At the LAK on r²SCAN geometries level, an O atom (bonded to 1 In and 3 Zn; 3.77 Å from the defect) at an O vacancy with one H 2.3 Å away (charge -1; as H on metal; the missing O was bonded to 1 In and 3 Zn; the metals nearest to the vacant site are In at 1.9 Å, Zn at 2.0 Å, Zn at 2.2 Å, Zn at 2.2 Å and In at 3.0 Å) in amorphous In-Zn oxide (In:Zn = 1:1) (remark: such values missed their lab check; a learned potential made the glass; it may ionize in a larger cell; metals trap two of the electrons, and in HSE06 such forms are almost never as stable as charge +1) shows a quadrupole coupling C_Q of ¹⁷O of 1.94 MHz. At the RPBE on rescaled r²SCAN geometries level, a free-standing 0.62 nm thick (010) film of orthorhombic TiSi2 (Fddd) (a < b < c, 9 atomic layers thick, both surfaces Si-terminated and cut 0.72 Å above the next Ti layer, ordered O adlayer of 4.9 atoms/nm² on the top surface, transport along [10-1] at 300 K) (remark: not checked against measurements; very sensitive to the Fermi level) shows a ballistic conductance per width (Fermi level shifted by -0.2 eV) of 1.58 G₀/nm, a ballistic conductance per width (Fermi level shifted by -0.1 eV) of 1.25 G₀/nm, a ballistic conductance per width (Fermi level shifted by +0.1 eV) of 2.45 G₀/nm and a ballistic conductance per width (Fermi level shifted by +0.2 eV) of 2.77 G₀/nm. At the optB88-vdW on rev-vdW-DF2 geometries level, an ordered monolayer of the thiol C11H22S (R-SH → RS* + ½ H2, R = undec-10-enyl) on pristine Co(0001) (3.81 molecules/nm², 1 per cell) (remark: not checked against measurements; noisy by about 0.05 eV) shows a work function of the uncoated surface of 5.23 eV. According to r²SCAN+rVV10, the reaction AlCl3 → AlCl2* + Cl* (dissociative adsorption) on bare Ta(110) surface (A = 1.23 nm² per surface cell) (remark: this method missed its lab check on barriers; no saddle was found) has an activation barrier (from the start of the path) of 0.00 eV. At the r²SCAN with HSE06 band edges level, Gd on Al's site in zinc-blende AlP (F-43m) (remark: a further charge may be stable) shows a highest stable charge of 1 e and a lowest stable charge of 0.00 e. At the r²SCAN+rVV10//rev-vdW-DF2 level, the reaction HCOOH* → HCO* + OH* on Rh(111) precovered with 2.5 Me-amd per nm² (1.57 nm² cell, Me-amd: N,N'-dimethylacetamidinate) (remark: not checked against measurements; the slab's lower magnetic state isn't used) shows a reaction energy (each species adsorbed separately) of -0.31 eV. According to HSE06 ΔSCF on r²SCAN+rVV10 geometries, a surface O atom (bonded to H and 3 Y; 0.6 Å below the adsorbate-free surface's top heavy atom) beside reacted acetic acid (split into C2H3O2 (on Y) and H (on O)) on hydroxylated bixbyite Y2O3(111), with 3.1 bridging OH per nm² (coverage 0.52 per nm²) (remark: its lab check passed, but had no case like this; other products may be lower) has a core-level O 1s binding energy (from the vacuum level of the adsorbate-free surface, calibrated to one measured line) of 535.72 eV and a core-level O 1s binding-energy shift (relative to the substrate's own line) of 2.91 eV. According to RPBE//r²SCAN+rVV10, the reaction O-H* + O-Zr(NMe2)3* → (O)2Zr(NMe2)2* + HNMe2 (later ligand exchange; following O-H* + Zr(NMe2)4 → O-Zr(NMe2)3* + HNMe2; the grafted Zr is bonded to one O and two OH of the surface) on hydroxylated hexagonal La2O3(0001) with a surface OH concentration of 10.0 × 10¹⁴ cm⁻² (A = 1.20 nm² per surface cell) (remark: r2SCAN+rVV10 missed its lab check on barriers) has an activation barrier of 0.18 eV, a reverse barrier (from the adsorbed products) of 0.83 eV and an overall barrier (largest rise from any state to a later one, desorption included) of 0.18 eV.